Computed values

At the optB86b-vdW level, zincblende beryllium selenide (#216) shows a lattice constant a of 5.166 Å. In the lab, BeSe (F-43m) shows a = 5.13 Å (sphalerite). According to revPBE+D3, Ag$_{6}$Mo$_{10}$O$_{33}$ (#2) (remark: D3 may have made this false) has a lattice constant a of 7.556 Å, a lattice constant b of 8.289 Å, a lattice constant c of 11.486 Å, a cell angle α of 81.41 degrees, a cell angle β of 77.55 degrees and a cell angle γ of 73.76 degrees. At the OFR2 level, chalcopyrite silver gallium sulfide shows a lattice constant a of 5.702 Å and a lattice constant c of 10.417 Å. When it is measured, a = 5.74 Å (chalcopyrite, X-ray diffraction). According to r²SCAN+D3, K$_{2}$EuSiSe$_{5}$ (#14) has a lattice constant a of 11.608 Å, a lattice constant b of 9.773 Å, a lattice constant c of 8.818 Å and a cell angle β of 91.30 degrees.